Simulation summary

| Formula | Space group | Method | Result |
|---|---|---|---|
| magnesium platinum antimonide (Mg$_4$Pt$_5$Sb$_4$) | R3m | r2SCAN | N(E$_F$) including spin-orbit coupling 0.37 per eV per atom |
| intermetallic La$_2$RhGa$_4$Sn$_2$ | I4/mmm | r2SCAN | density of states at the Fermi level 0.42 per eV per atom |
| lanthanum zirconium oxide (La$_4$Zr$_3$O$_{12}$) | P$\bar{1}$ | r2SCAN | E$_{form}$ -3.72 eV per atom |
| intermetallic NdNiIn | P$\bar{6}$2m | r2SCAN | Nd 5d PDOS at E$_F$ (states/eV/Nd atom) 1.06; Ni 3d PDOS at E$_F$ (states/eV/Ni atom) 0.63; In 5s PDOS at E$_F$ (states/eV/In atom) 0.043; In 5p PDOS at E$_F$ (states/eV/In atom) 0.91 |